When Fe4Te3S5 [R3] is calculated with DFT-PBE, the energy of formation is -0.29 eV per atom.
We ran MACE-MPA-0 (machine-learned potential) on Al$_2$Ga$_2$As$_3$P [Pm] and found that its energy of formation is -0.44 eV per atom.